Computed values

With GLLB-SC, we obtain for PbSnCaSrTe₄ (space group P2/m) (uniaxial [010] strain of +3%, laterally clamped) a me* of 0.24 m₀.
Calculations on Zr₃HfSi₈ (space group Cm) (Cm ordering) with DFT-LDA yield a mean density of states in a window of roughly ±0.4 eV centred on EF of 0.276 states/eV per atom.
In the lab, Kr (solid, Fm-3m) shows a refractive index of 1.346 (at 546.1 nm, solid at the triple point). With DFT-LDA, we obtain for Kr (space group P6₃/mmc) a strong-absorption onset (α = 10 μm⁻¹) of 7.587 eV, a reflectance at 589 nm of 5.262 %, a refractive index at a wavelength of 589 nm of 1.595, an extinction coefficient at 589 nm of 0.000, a refractive index at a wavelength of 193 nm of 1.810 and an extinction coefficient at 193 nm of 0.000.
With MACE-MPA-0 (machine-learned potential), we obtain for CdZnNi₈Mg₆ (space group Cmmm) (remark: doubtful: it relaxed to a cell whose proportions differ from the given one's by over 8%; without LO-TO splitting) a highest-frequency Γ mode without LO–TO splitting of 303 cm^-1.